DFT results

Formula  Space group  Case  Theory  Remark  Result
TaNb2W8  C2/m  (110) facet, 9.3 Å film  SOGGA  doubtful: it includes the strain energy of another functional's geometry  surface energy per unit area 4.18 J m⁻²
Pt7Cu  Fm-3m  Cu-site Bi (Bi_{Cu}), 1 in 4  GGA-PBEsol  doubtful  ΔE_sub 0.39 eV